Calculated properties

crystal, symmetry, system, functional, result
Ni3Co2Si10, "R-3m, No. 166", +0.5% [0001] uniaxial strain, PBEsol, electronic DOS in a window of about ±0.4 eV centered on the Fermi energy 0.188 states/eV per atom; energy difference ΔE with respect to the unstrained lattice 0.250 meV per atom; uniaxial stress (tension positive) 1.271 GPa
HfZr3Mo2N6, P-3m1, -, PBE, electronic DOS in a window of about ±0.4 eV centered on the Fermi energy 0.436 states/eV per atom
niobium dioxide, "C2/m, No. 12", -, PBEsol, electronic DOS in a window of about ±0.4 eV centered on the Fermi energy 0.308 states/eV per atom
Co2La3, "R-3, No. 148", with the lattice vectors of La3Ir2, PBEsol, electronic DOS in a window of about ±0.4 eV centered on the Fermi energy 1.090 states/eV per atom
Ir3TiO8, "Cmmm, No. 65", "uniaxial [001] strain of +2%, laterally clamped", PBEsol, electronic DOS in a window of about ±0.4 eV centered on the Fermi energy 0.416 states/eV per atom; uniaxial stress (tension positive) 10.35 GPa
Cr5B2Si, "I4/mcm, No. 140", -, PBEsol, electronic DOS in a window of about ±0.4 eV centered on the Fermi energy 0.981 states/eV per atom
MnFePtNi, Pmmm, -, PBE, electronic DOS in a window of about ±0.4 eV centered on the Fermi energy 0.876 states/eV per atom; largest on-site spin moment 3.038 μB
In3B5Sb8, P3m1, -, PBE+D3(BJ), electronic DOS in a window of about ±0.4 eV centered on the Fermi energy 0.381 states/eV per atom
Hf3CN2, Cmmm, -, PBE, electronic DOS in a window of about ±0.4 eV centered on the Fermi energy 0.244 states/eV per atom; ΔE vs. I4/mmm order -0.881 meV per atom
ordered Hf0.25Ti0.75Si, "P21/m, No. 11", biaxially strained by +1.5% in the (001) plane, WC, electronic DOS in a window of about ±0.4 eV centered on the Fermi energy 0.420 states/eV per atom
MoV3Se8, C2/m, -, r²SCAN, electronic DOS in a window of about ±0.4 eV centered on the Fermi energy 0.410 states/eV per atom; spin polarization near the Fermi level 63.87 %; largest on-site spin moment 1.743 μB
Al5Ta, "R-3c, No. 167", +2.25% [0001] uniaxial strain, PBEsol, electronic DOS in a window of about ±0.4 eV centered on the Fermi energy 0.303 states/eV per atom; uniaxial stress (tension positive) 5.080 GPa
Co8NbTaTi2, "R3m, No. 160", under 7.5 GPa pressure, PBE, electronic DOS in a window of about ±0.4 eV centered on the Fermi energy 1.412 states/eV per atom
LaIr3, R-3m, at 4 GPa, vdW-DF-cx, electronic DOS in a window of about ±0.4 eV centered on the Fermi energy 0.896 states/eV per atom
Ge6Si5C, P3m1, -2.4% biaxial strain in the (11-20) plane, PBE, electronic DOS in a window of about ±0.4 eV centered on the Fermi energy 0.084 states/eV per atom
ordered FeGe0.5Si0.5, "P-6m2, No. 187", biaxially strained by +2% in the (0001) plane, PBEsol, electronic DOS in a window of about ±0.4 eV centered on the Fermi energy 0.850 states/eV per atom; spin polarization near the Fermi level -58.10 %; largest on-site spin moment 1.136 μB; energy difference ΔE with respect to the unstrained lattice 13.34 meV per atom; mean in-plane stress σ_∥ (positive = tensile) 7.636 GPa